Relaxed structures from a DFT study of an N vacancy near the interface of SiO2 on the polar faces of Al0.25Ga0.75N

They can include metastable forms and reference structures, such as a clean host or a free molecule. Learned potentials proposed many of the starting structures, and made any amorphous part.

A periodic cell (Al20Ga59H6N74O73Si33, charge -1), relaxed in r2SCAN:
265
Lattice="11.4786 0 0 -0.4415 11.4701 0 0.8757 -0.6175 24.9292" pbc="T T T"
N 2.255 8.792 0.394
N 8.486 7.137 0.481
N 5.434 7.871 0.629
N 4.608 11.004 0.559
N 9.39 4.111 0.679
N 6.233 4.843 0.732
N 3.283 5.671 0.7
N 0.14 6.406 0.688
N 10.734 9.534 0.848
N 7.764 10.294 0.839
N 1.883 0.373 0.868
N 10.37 1.093 0.948
N 7.211 1.848 0.874
N 1.024 3.349 0.856
N 4.123 2.628 0.968
Ga 4.069 9.219 1.141
Ga 8.019 5.367 1.249
Ga 10.28 7.678 1.232
Ga 11.143 4.658 1.335
Ga 1.905 6.986 1.251
Ga 7.203 8.481 1.294
Al 1.037 10.029 1.282
Ga 6.751 0.032 1.38
Ga 3.755 0.772 1.369
Ga 8.997 2.349 1.417
Ga 2.784 3.924 1.427
Al 5.01 6.13 1.354
Al 0.596 1.608 1.482
Ga 5.898 3.122 1.502
Al 9.46 10.819 1.456
N 4.049 9.062 3.061
N 8.023 5.422 3.236
N 1.935 6.953 3.234
N 10.258 7.695 3.209
N 7.139 8.458 3.241
N 1.081 9.958 3.196
N 6.721 0.046 3.32
N 3.768 0.769 3.332
N 0.636 1.599 3.344
N 11.154 4.651 3.28
N 4.997 6.159 3.253
N 9.41 10.767 3.327
N 8.961 2.371 3.357
N 5.902 3.171 3.41
N 2.803 3.95 3.357
Al 5.395 7.942 3.817
Al 2.361 8.711 3.828
Ga 1.991 0.294 3.925
Ga 10.321 1.095 3.939
Ga 1.026 3.405 3.95
Ga 9.376 4.181 3.923
Al 6.308 4.94 3.916
Al 3.249 5.71 3.893
Ga 0.141 6.447 3.868
Ga 8.493 7.204 3.884
Ga 10.764 9.483 3.862
Ga 7.608 10.259 3.936
Ga 7.184 1.828 3.968
Ga 4.12 2.595 3.967
Ga 4.546 10.781 4.062
N 5.413 7.969 5.741
N 6.327 4.973 5.812
N 3.212 5.762 5.797
N 0.166 6.446 5.846
N 8.508 7.261 5.839
N 2.362 8.718 5.764
N 10.749 9.529 5.811
N 2.044 0.347 5.871
N 10.332 1.11 5.874
N 7.2 1.874 5.905
N 4.103 2.713 5.896
N 0.981 3.442 5.881
N 9.434 4.223 5.87
N 7.524 10.353 5.9
Al 4.139 9.276 6.243
Al 1.91 6.982 6.403
Ga 10.29 7.75 6.444
Ga 1.059 10.05 6.429
Ga 9.382 10.793 6.445
Al 6.647 0.193 6.546
Ga 0.66 1.606 6.469
Ga 8.99 2.405 6.454
Ga 5.886 3.202 6.494
Ga 2.765 3.97 6.456
Al 11.172 4.695 6.452
Ga 8.07 5.473 6.51
Ga 4.996 6.231 6.489
Ga 7.141 8.518 6.478
Ga 3.953 0.847 6.569
N 4.184 9.28 8.241
N 11.173 4.681 8.341
N 1.921 6.98 8.313
N 6.777 0.13 8.432
N 0.622 1.598 8.416
N 8.966 2.406 8.379
N 2.793 3.946 8.402
N 10.261 7.778 8.395
N 1.048 10.105 8.4
N 9.425 10.78 8.385
N 5.851 3.251 8.461
N 8.025 5.457 8.469
N 5.048 6.263 8.492
N 7.126 8.495 8.451
N 3.627 0.945 8.575
Ga 2.395 8.794 8.848
Ga 0.108 6.479 8.928
Al 1.913 0.383 9.025
Ga 10.29 1.119 8.968
Ga 7.199 1.942 9.044
Al 4.1 2.724 8.979
Ga 1.022 3.404 9.04
Ga 9.407 4.183 9.024
Ga 3.265 5.706 9.027
Ga 10.764 9.543 9.045
Ga 7.651 10.292 9.005
Ga 4.547 11.072 8.98
Al 6.311 4.973 9.141
Ga 8.5 7.252 9.095
Al 5.404 8.041 9.099
N 4.078 2.769 10.827
N 2.364 8.717 10.799
N 10.282 1.136 10.88
N 9.426 4.122 10.942
N 0.146 6.509 10.857
N 7.678 10.305 10.926
N 1.926 0.382 10.98
N 7.248 1.939 10.987
N 0.986 3.323 10.992
N 3.194 5.745 11.023
N 8.524 7.257 11.041
N 4.519 11.027 11.001
N 6.312 4.957 11.107
Al 1.871 6.985 11.141
N 5.33 8.102 11.115
N 10.801 9.581 11.053
Ga 3.738 0.984 11.323
Ga 6.77 0.137 11.521
Ga 11.195 4.694 11.52
Ga 1.148 10.043 11.51
Ga 9.418 10.845 11.518
Al 0.527 1.556 11.562
Al 9.008 2.386 11.567
Ga 5.821 3.107 11.625
Ga 2.734 3.92 11.687
Ga 8.156 5.428 11.675
Ga 10.315 7.752 11.731
Ga 7.204 8.556 11.675
Al 3.932 9.347 11.65
Ga 4.969 6.243 11.79
O 5.188 2.075 13.085
O 2.711 9.671 13.106
O 11.704 0.984 13.185
H 2.759 3.84 13.208
H 10.525 7.871 13.245
O 6.933 -0.072 13.29
O 9.298 2.153 13.264
O 11.398 5.165 13.26
O 8.707 5.297 13.396
O 7.529 8.916 13.451
O 4.991 6.095 13.628
O 9.085 11.054 13.751
Si 10.289 1.101 13.966
Si 7.504 10.412 14.034
Si 10.102 5.266 14.197
Si 5.277 2.335 14.678
Si 3.031 9.312 14.703
O 6.426 3.498 14.84
O 3.345 7.743 14.765
O 4.369 10.165 14.931
Si 4.189 6.378 14.997
O 3.785 2.738 15.177
O 10.19 4.029 15.236
O 10.13 6.576 15.194
O 3.038 5.253 15.268
O 10.639 1.483 15.501
O 5.705 1.086 15.609
O 6.935 10.476 15.561
O 1.194 3.251 15.69
Si 2.73 3.765 15.834
O 1.876 9.592 15.809
Si 5.408 10.973 15.868
Si 11.103 2.972 16.013
O 7.807 5.606 15.954
Si 7.18 4.095 16.138
Si 8.995 6.694 16.321
O 5.119 6.553 16.358
O 8.658 8.286 16.543
O 10.921 9.701 16.665
O 8.197 3.011 16.775
O 6.005 4.266 17.25
Si 0.975 9.427 17.161
O 3.013 3.801 17.407
Si 9.479 9.423 17.375
O 4.947 10.598 17.366
O 10.683 3.075 17.59
Si 5.638 5.772 17.714
O 8.605 10.765 17.661
O 9.522 6.219 17.78
O 1.076 7.96 17.899
Si 9.133 2.979 18.108
O 1.452 10.559 18.242
O 6.963 6.308 18.537
Si 3.156 4.633 18.761
O 4.416 5.661 18.757
Si 5.399 -0.423 18.918
O 8.947 1.606 18.92
O 9.891 8.933 18.869
Si 8.493 0.066 19.001
O 1.849 5.568 18.957
Si 8.478 5.805 18.953
O 4.488 0.914 19.097
O 8.643 4.191 19.086
O 6.916 -0.001 19.212
Si 1.399 7.092 19.261
Si 1.703 -0.349 19.767
O 3.406 3.458 19.831
O 4.475 9.754 19.794
O 2.11 1.204 19.966
O 2.627 7.849 19.983
Si 3.598 1.873 20.079
Si 9.977 9.855 20.211
O 11.207 10.893 20.189
O 8.939 6.52 20.318
O 11.605 6.903 20.267
O 8.672 10.788 20.301
Si 3.29 9.128 20.719
O 2.17 10.294 20.813
Si 10.231 7.137 21.081
O 10.096 8.731 21.345
O 4.369 1.882 21.491
O 5.775 -0.3 22.077
O 3.63 8.646 22.237
Si 5.252 1.122 22.59
O 10.147 6.449 22.578
O 6.157 8.592 23.114
O 5.338 4.113 23.232
O 1.521 7.286 23.191
O 11.476 4.231 23.275
O 2.745 4.687 23.316
O 7.427 6.215 23.34
O 6.464 1.881 23.361
O 10.2 1.868 23.378
O 8.778 4.051 23.361
O 1.547 0.863 23.513
O 4.704 6.549 23.494
Si 2.655 8.36 23.53
Ga 6.014 10.327 23.518
O 7.758 10.868 23.537
O 8.743 8.3 23.562
O 1.975 9.851 23.646
O 10.335 10.322 23.623
O 4.12 0.635 23.715
Ga 7.018 3.661 23.726
Ga 1.175 5.545 23.666
Si 8.97 6.715 23.672
Si 10.204 3.414 23.792
Si 4.201 5.031 23.829
Si 6.169 7.185 23.79
Ga 11.286 0.558 23.903
Si 2.718 -0.078 24.04
Si 8.859 9.83 24
H 8.05 1.195 24.778
H 1.924 2.704 24.76
H 11.545 9.02 24.758
H 5.075 2.028 24.882

A periodic cell (Al20Ga59H6N74O73Si33, net moment 1 μB), relaxed in r2SCAN:
265
Lattice="11.4786 0 0 -0.4415 11.4701 0 0.8757 -0.6175 24.9292" pbc="T T T"
N 8.48 7.18 0.496
N 2.284 8.852 0.451
N 4.601 11.075 0.581
N 9.382 4.156 0.691
N 3.278 5.732 0.725
N 0.147 6.452 0.713
N 5.402 7.946 0.699
N 1.843 0.42 0.845
N 1.013 3.402 0.841
N 6.226 4.9 0.75
N 10.735 9.569 0.847
N 10.349 1.14 0.927
N 7.199 1.894 0.887
N 4.116 2.725 0.926
N 7.754 10.336 0.856
Ga 10.278 7.718 1.238
Ga 4.078 9.323 1.235
Ga 3.712 0.875 1.256
Ga 11.135 4.705 1.342
Ga 8.016 5.411 1.26
Ga 1.908 7.047 1.276
Ga 7.206 8.519 1.313
Al 1.034 10.073 1.282
Ga 6.75 0.08 1.389
Al 0.569 1.665 1.449
Ga 8.988 2.392 1.416
Ga 2.764 3.989 1.419
Al 5.005 6.182 1.381
Al 9.465 10.861 1.437
Ga 5.892 3.175 1.501
N 3.668 0.913 3.212
N 8.028 5.453 3.248
N 10.269 7.727 3.217
N 1.095 9.991 3.198
N 0.597 1.66 3.311
N 11.156 4.699 3.288
N 5.001 6.23 3.281
N 1.97 7.036 3.267
N 7.157 8.486 3.262
N 4.107 9.265 3.255
N 9.43 10.799 3.311
N 6.719 0.078 3.354
N 8.949 2.402 3.362
N 5.9 3.21 3.412
N 2.788 4.023 3.351
Ga 1.922 0.346 3.853
Ga 10.308 1.127 3.933
Ga 4.101 2.68 3.922
Ga 1.018 3.445 3.941
Ga 9.38 4.209 3.93
Al 6.314 4.979 3.923
Al 3.256 5.764 3.909
Ga 0.161 6.491 3.878
Ga 8.513 7.224 3.9
Al 5.423 8.002 3.87
Al 2.389 8.784 3.898
Ga 10.777 9.507 3.863
Ga 7.648 10.273 3.923
Ga 7.185 1.864 3.986
Ga 4.469 11.107 4.004
N 1.916 0.341 5.799
N 6.339 4.95 5.819
N 3.241 5.757 5.813
N 5.447 7.987 5.779
N 2.467 8.762 5.831
N 10.806 9.499 5.812
N 10.322 1.108 5.868
N 7.17 1.774 5.924
N 4.114 2.664 5.864
N 0.996 3.446 5.873
N 9.443 4.197 5.878
N 0.205 6.453 5.854
N 8.54 7.232 5.855
N 7.678 10.28 5.876
Ga 3.744 0.796 6.33
Al 1.95 6.99 6.427
Al 6.817 -0.003 6.545
Ga 0.621 1.627 6.469
Ga 8.976 2.377 6.462
Ga 5.901 3.161 6.485
Ga 2.78 3.958 6.451
Al 11.189 4.695 6.453
Ga 8.089 5.452 6.522
Ga 5.023 6.217 6.506
Ga 10.319 7.737 6.464
Ga 7.195 8.493 6.508
Al 4.239 9.232 6.503
Ga 1.085 10.031 6.453
Ga 9.473 10.77 6.452
N 3.714 0.848 8.346
N 11.2 4.659 8.338
N 1.946 6.948 8.327
N 6.802 0.097 8.425
N 0.672 1.566 8.412
N 8.997 2.373 8.38
N 5.886 3.212 8.439
N 2.827 3.903 8.386
N 10.297 7.761 8.414
N 4.194 9.201 8.404
N 1.089 10.079 8.419
N 9.465 10.754 8.39
N 8.052 5.431 8.476
N 5.078 6.229 8.503
N 7.155 8.464 8.476
Al 4.137 2.645 8.906
Ga 0.137 6.452 8.947
Ga 2.392 8.741 8.931
Al 1.993 0.355 9.014
Ga 10.332 1.09 8.977
Ga 7.232 1.906 9.037
Ga 1.049 3.38 9.034
Ga 9.436 4.154 9.022
Ga 3.291 5.668 9.034
Ga 7.694 10.257 9.025
Ga 4.587 11.025 9.017
Al 6.336 4.933 9.136
Ga 8.537 7.224 9.114
Ga 10.804 9.526 9.082
Al 5.448 7.984 9.173
N 4.106 2.696 10.749
N 10.321 1.106 10.88
N 9.453 4.09 10.934
N 0.174 6.473 10.871
N 2.378 8.668 10.869
N 7.721 10.271 10.939
N 2.018 0.377 10.976
N 7.277 1.905 10.987
N 1.011 3.294 10.98
N 3.222 5.702 11.021
N 4.554 11.008 11.013
N 6.332 4.915 11.098
N 8.558 7.228 11.057
N 10.852 9.566 11.082
Al 1.894 6.934 11.202
N 5.366 8.062 11.159
Ga 6.816 0.099 11.522
Ga 3.825 0.983 11.504
Ga 11.218 4.657 11.525
Ga 9.46 10.819 11.549
Al 0.575 1.522 11.554
Al 9.044 2.357 11.564
Ga 5.832 3.065 11.572
Ga 2.773 3.865 11.64
Ga 1.201 10.044 11.578
Ga 8.179 5.39 11.665
Ga 10.355 7.726 11.75
Ga 7.242 8.522 11.705
Al 3.965 9.324 11.661
Ga 4.993 6.197 11.806
O 5.077 1.97 13.028
O 2.691 9.76 13.109
O 11.74 0.928 13.173
H 2.836 3.745 13.158
O 6.96 -0.077 13.295
O 9.341 2.12 13.255
O 11.406 5.123 13.265
H 10.562 7.845 13.263
O 8.708 5.239 13.382
O 7.543 8.9 13.474
O 5.004 6.023 13.632
O 9.108 11.023 13.746
Si 10.325 1.065 13.961
Si 7.518 10.399 14.049
Si 10.099 5.223 14.191
Si 5.215 2.268 14.639
O 3.281 7.693 14.596
Si 3.016 9.277 14.679
O 6.395 3.407 14.762
O 4.41 10.033 14.918
Si 4.147 6.356 14.956
O 3.744 2.715 15.146
O 10.165 3.988 15.227
O 3.001 5.229 15.234
O 10.111 6.54 15.174
O 10.654 1.443 15.496
O 5.622 1.012 15.559
O 6.936 10.473 15.57
O 1.166 3.231 15.681
Si 2.699 3.747 15.818
O 1.898 9.537 15.82
O 7.763 5.586 15.888
Si 5.388 10.912 15.859
Si 11.081 2.942 16.014
Si 7.129 4.072 16.059
O 5.045 6.592 16.326
Si 8.959 6.664 16.284
O 8.649 8.263 16.514
O 8.139 3.005 16.738
O 10.928 9.659 16.65
O 5.924 4.275 17.131
Si 0.976 9.392 17.165
O 2.981 3.789 17.388
Si 9.479 9.39 17.352
O 4.897 10.569 17.352
O 10.631 3.052 17.578
O 8.616 10.741 17.633
Si 5.59 5.771 17.655
O 9.475 6.178 17.743
O 1.072 7.933 17.913
Si 9.073 2.964 18.075
O 1.45 10.534 18.236
O 6.922 6.282 18.481
Si 3.133 4.617 18.745
O 4.388 5.647 18.719
Si 5.375 -0.453 18.906
O 8.886 1.587 18.878
Si 8.431 5.781 18.92
O 9.877 8.903 18.851
Si 8.476 0.038 18.963
O 1.826 5.543 18.973
O 4.485 0.895 19.108
O 8.581 4.167 19.062
O 6.902 -0.063 19.174
Si 1.378 7.067 19.279
Si 1.689 -0.367 19.758
O 3.399 3.441 19.808
O 4.451 9.731 19.79
O 2.095 1.186 19.953
O 2.599 7.821 20.021
Si 3.581 1.86 20.07
Si 9.956 9.837 20.186
O 11.193 10.867 20.172
O 8.9 6.499 20.286
O 11.572 6.884 20.274
O 8.66 10.78 20.272
Si 3.27 9.115 20.721
O 2.152 10.281 20.815
Si 10.182 7.125 21.06
O 10.048 8.718 21.329
O 4.329 1.894 21.498
O 5.775 -0.257 22.083
O 3.643 8.667 22.244
Si 5.235 1.159 22.591
O 10.091 6.461 22.569
O 5.338 4.188 23.242
O 1.551 7.314 23.242
O 6.147 8.644 23.161
O 11.469 4.281 23.295
O 2.744 4.706 23.346
O 6.433 1.937 23.367
O 10.179 1.922 23.378
O 8.768 4.112 23.383
O 7.387 6.263 23.409
O 1.525 0.882 23.47
O 4.67 6.617 23.541
Si 2.691 8.386 23.549
Ga 6.011 10.381 23.527
O 8.195 -0.551 23.562
O 8.729 8.337 23.581
O 10.324 10.352 23.63
O 4.111 0.652 23.731
Ga 7.008 3.719 23.73
Ga 1.182 5.577 23.687
Si 8.946 6.75 23.684
O 1.983 9.864 23.655
Si 10.194 3.465 23.801
Si 6.138 7.247 23.847
Ga 11.262 0.6 23.876
Si 4.193 5.084 23.852
Si 2.689 -0.053 24.016
Si 8.848 9.867 24.009
H 1.916 2.779 24.745
H 8.039 1.23 24.79
H 5.096 2.177 24.844
H 11.556 9.044 24.754

A periodic cell (Al20Ga59H6N74O73Si33, charge +1), relaxed in r2SCAN:
265
Lattice="11.4786 0 0 -0.4415 11.4701 0 0.8757 -0.6175 24.9292" pbc="T T T"
N 8.49 7.171 0.492
N 2.297 8.834 0.453
N 4.621 11.059 0.592
N 9.4 4.151 0.688
N 6.238 4.891 0.75
N 3.292 5.713 0.725
N 0.156 6.442 0.705
N 5.416 7.931 0.695
N 1.033 3.391 0.848
N 10.749 9.559 0.847
N 1.879 0.412 0.87
N 10.373 1.129 0.932
N 7.221 1.895 0.883
N 7.777 10.323 0.857
N 4.132 2.693 0.958
Ga 8.029 5.402 1.25
Ga 10.289 7.707 1.227
Ga 4.089 9.299 1.205
Ga 3.742 0.844 1.293
Ga 11.152 4.696 1.334
Ga 1.916 7.026 1.262
Ga 7.219 8.508 1.303
Al 1.047 10.061 1.272
Ga 6.783 0.076 1.353
Ga 9.015 2.388 1.402
Ga 2.783 3.972 1.423
Al 5.017 6.17 1.376
Al 9.484 10.852 1.434
Al 0.592 1.654 1.453
Ga 5.909 3.17 1.498
N 8.038 5.451 3.244
N 10.275 7.721 3.213
N 4.106 9.236 3.246
N 1.1 9.983 3.198
N 6.761 0.087 3.335
N 3.725 0.856 3.291
N 0.629 1.645 3.321
N 11.174 4.689 3.284
N 5.009 6.224 3.282
N 1.975 7.013 3.257
N 7.161 8.485 3.261
N 9.443 10.796 3.313
N 8.978 2.405 3.352
N 5.913 3.21 3.415
N 2.811 3.997 3.362
Ga 1.943 0.325 3.866
Ga 10.329 1.124 3.926
Ga 4.125 2.662 3.937
Ga 1.033 3.436 3.943
Ga 9.396 4.213 3.919
Al 6.324 4.982 3.917
Al 3.264 5.749 3.904
Ga 0.164 6.481 3.868
Ga 8.519 7.222 3.891
Al 5.43 7.991 3.86
Al 2.373 8.759 3.874
Ga 10.782 9.498 3.857
Ga 7.666 10.268 3.908
Ga 4.556 11.029 3.923
Ga 7.216 1.886 3.959
N 1.958 0.33 5.817
N 6.334 4.981 5.816
N 3.241 5.754 5.812
N 0.189 6.451 5.847
N 8.528 7.253 5.85
N 5.422 8.042 5.78
N 2.397 8.734 5.807
N 10.781 9.511 5.809
N 10.334 1.112 5.865
N 7.209 1.858 5.9
N 4.133 2.637 5.88
N 1.004 3.443 5.877
N 9.452 4.223 5.87
N 7.623 10.31 5.874
Al 1.921 6.966 6.424
Al 6.901 0.143 6.524
Ga 3.723 0.824 6.451
Ga 0.634 1.626 6.477
Ga 9.016 2.417 6.46
Ga 5.907 3.2 6.492
Ga 2.786 3.954 6.458
Al 11.193 4.7 6.455
Ga 8.091 5.469 6.522
Ga 5.016 6.235 6.511
Ga 10.31 7.742 6.466
Ga 7.188 8.504 6.511
Al 4.103 9.156 6.476
Ga 1.053 10.032 6.465
Ga 9.458 10.782 6.454
N 11.196 4.67 8.339
N 1.94 6.964 8.32
N 6.768 0.107 8.378
N 3.695 0.876 8.406
N 0.667 1.575 8.417
N 8.99 2.385 8.376
N 5.879 3.232 8.441
N 2.823 3.918 8.389
N 10.289 7.774 8.412
N 4.186 9.242 8.354
N 1.077 10.095 8.425
N 9.45 10.768 8.386
N 8.046 5.446 8.472
N 5.068 6.252 8.5
N 7.143 8.483 8.468
Al 4.131 2.677 8.938
Ga 2.376 8.756 8.936
Ga 10.325 1.102 8.984
Ga 7.222 1.928 9.039
Ga 1.042 3.392 9.044
Ga 9.431 4.17 9.027
Ga 3.28 5.686 9.042
Ga 0.13 6.465 8.955
Ga 7.682 10.273 9.021
Ga 4.569 11.048 9.043
Al 1.972 0.368 9.055
Al 6.332 4.956 9.142
Ga 8.531 7.239 9.116
Ga 10.789 9.538 9.096
Al 5.437 8.008 9.164
N 4.098 2.723 10.77
N 10.313 1.119 10.883
N 9.445 4.104 10.933
N 0.166 6.492 10.875
N 2.375 8.686 10.864
N 7.709 10.293 10.928
N 2.013 0.394 11.001
N 7.266 1.917 10.979
N 1.003 3.309 10.986
N 3.212 5.721 11.022
N 4.546 11.025 11.016
N 6.326 4.932 11.097
N 8.548 7.246 11.053
N 5.352 8.082 11.145
N 10.844 9.583 11.089
Al 1.886 6.952 11.218
Ga 6.809 0.114 11.532
Ga 3.824 1.01 11.54
Ga 11.209 4.673 11.532
Al 0.564 1.538 11.569
Al 9.036 2.37 11.566
Ga 5.826 3.084 11.585
Ga 1.196 10.059 11.604
Ga 9.449 10.835 11.569
Ga 2.76 3.888 11.656
Ga 8.172 5.408 11.669
Ga 7.23 8.54 11.698
Al 3.955 9.34 11.671
Ga 4.984 6.214 11.808
Ga 10.343 7.742 11.759
O 5.06 1.96 13.026
O 2.669 9.774 13.108
O 11.723 0.934 13.18
H 2.82 3.771 13.172
O 6.953 -0.063 13.299
O 9.325 2.124 13.254
O 11.404 5.143 13.266
H 10.548 7.86 13.271
O 8.708 5.252 13.378
O 7.528 8.912 13.463
O 4.994 6.027 13.627
O 9.095 11.029 13.737
Si 10.31 1.075 13.97
Si 7.505 10.406 14.054
Si 10.096 5.234 14.196
Si 5.2 2.268 14.644
O 3.267 7.696 14.566
O 6.384 3.405 14.747
Si 3.004 9.28 14.681
O 4.403 10.033 14.899
Si 4.133 6.362 14.953
O 3.729 2.722 15.138
O 10.156 3.989 15.215
O 2.991 5.234 15.235
O 10.107 6.547 15.177
O 10.637 1.449 15.502
O 5.604 1.011 15.559
O 6.921 10.475 15.571
O 1.153 3.236 15.679
Si 2.686 3.752 15.822
O 1.9 9.538 15.829
O 7.753 5.593 15.875
Si 5.37 10.911 15.859
Si 11.069 2.95 16.018
Si 7.117 4.08 16.047
O 5.028 6.61 16.32
Si 8.949 6.669 16.284
O 8.643 8.268 16.511
O 10.93 9.655 16.646
O 8.124 3.014 16.73
O 5.904 4.287 17.108
Si 0.973 9.389 17.173
Si 9.48 9.392 17.349
O 4.866 10.563 17.345
O 2.969 3.786 17.39
O 10.613 3.065 17.578
Si 5.575 5.78 17.646
O 8.623 10.746 17.623
O 9.46 6.178 17.742
O 1.075 7.927 17.913
Si 9.054 2.97 18.071
O 1.442 10.528 18.249
O 6.907 6.288 18.471
Si 3.126 4.613 18.747
O 4.376 5.649 18.712
O 9.879 8.908 18.849
Si 5.366 -0.461 18.9
O 8.866 1.591 18.868
Si 8.413 5.783 18.917
Si 8.471 0.038 18.951
O 1.818 5.535 18.984
O 4.487 0.891 19.117
O 8.557 4.169 19.06
O 6.897 -0.082 19.152
Si 1.373 7.061 19.28
Si 1.686 -0.371 19.77
O 3.402 3.437 19.81
O 4.446 9.725 19.788
O 2.096 1.182 19.966
O 2.591 7.814 20.03
Si 3.582 1.857 20.076
Si 9.95 9.84 20.186
O 11.191 10.865 20.193
O 8.885 6.498 20.284
O 11.563 6.888 20.27
O 8.655 10.786 20.264
Si 3.265 9.11 20.718
O 2.15 10.277 20.828
Si 10.171 7.126 21.049
O 10.027 8.718 21.328
O 4.33 1.892 21.508
O 5.795 -0.254 22.073
O 3.647 8.667 22.246
Si 5.248 1.158 22.589
O 10.096 6.455 22.561
O 5.348 4.178 23.237
O 1.555 7.309 23.245
O 6.148 8.636 23.168
O 11.481 4.269 23.287
O 6.444 1.929 23.38
O 10.191 1.906 23.391
O 8.78 4.103 23.388
O 2.751 4.694 23.351
O 7.394 6.249 23.404
O 1.552 0.878 23.502
O 4.677 6.605 23.545
Si 2.7 8.377 23.545
Ga 6.022 10.376 23.51
O 8.206 -0.56 23.582
O 8.728 8.325 23.586
O 10.342 10.34 23.634
O 4.14 0.636 23.741
Ga 7.019 3.711 23.721
Ga 1.188 5.569 23.672
Si 8.954 6.737 23.675
O 1.997 9.855 23.688
Si 10.208 3.455 23.796
Si 4.203 5.069 23.848
Si 6.147 7.232 23.84
Ga 11.284 0.587 23.873
Si 2.72 -0.061 24.033
Si 8.865 9.854 24.006
H 8.058 1.243 24.786
H 1.938 2.763 24.751
H 11.568 9.036 24.755
H 5.105 2.118 24.873
